According to r²SCAN, BaGe₃Ni₅ in Cmcm, #63 has a states at the Fermi level of 0.50 per eV per atom.
According to r²SCAN, Co₃Hf₄Ru in I4/mmm, #139 has a mean Bader charge (Hf) of 1.42 e, a mean Bader charge (Co) of -1.25 e and a mean Bader charge (Ru) of -1.96 e.
According to r²SCAN, Al₉CaFe in P6₃/mmc, #194 has an electrons per atom (filled shells, Fe 3d) of 7.3, a band centre from the Fermi level (filled shells, Fe 3d) of -1.59 eV, an electrons per atom (filled shells, Al 3p) of 2.2 and a band centre from the Fermi level (filled shells, Al 3p) of -3.68 eV.
At the r²SCAN level, CuMgY in Cmcm, #63 shows an electrons per atom (filled shells, Y 4d) of 2.4, a band centre from the Fermi level (filled shells, Y 4d) of -1.70 eV, an electrons per atom (filled shells, Cu 3d) of 9.7 and a band centre from the Fermi level (filled shells, Cu 3d) of -3.20 eV.
At the r²SCAN level, GaTi₃Zn₂ in P4/mmm, #123 shows a net moment of 0.00 μB/atom.
According to r²SCAN, C₂Sb₂Ti₃Zr in P3m1, #156 has a width of hyperbolic range of 0.00 eV and a mean interband ε2 from 800 to 2500 nm of 33.
According to r²SCAN, GdO₄V in P4/nbm, #125 has a distance to the next valence band of its spin of 0.00 eV.
According to r²SCAN+rVV10, Ag2Cu2Cl5 in P21/m has an electron mass (along b) of 3.9 m_e, an electron mass (at 9° from a) of 7.1 m_e and an electron mass (at 9° from the normal to the ab plane) of 29 m_e.
According to r²SCAN+U, CrLi₂Mn₃O₈ in C2/m, #12 has a mean electron mass of 0.94 m_e.
At the r²SCAN+rVV10 level, Nd₂B₆O₁₀(OH)₄·H₂O in C2/c, #15 shows an electrons per atom (filled shells, O 2p) of 4.9 and a band centre from the valence band top (filled shells, O 2p) of -2.85 eV.
According to HSE06, La₄Mg₂O₁₂RuSr₂ in I4/mmm, #139 has a theoretical gap of one spin of 1.73 eV.
At the r²SCAN level, ScTiAu4Al2 in P4/mmm shows a states at the Fermi level per eV per atom of its element (Sc 3d) of 0.48, a states at the Fermi level per eV per atom of its element (Ti 3d) of 0.85, a states at the Fermi level per eV per atom of its element (Au 5d) of 0.066 and a states at the Fermi level per eV per atom of its element (Al 3p) of 0.23.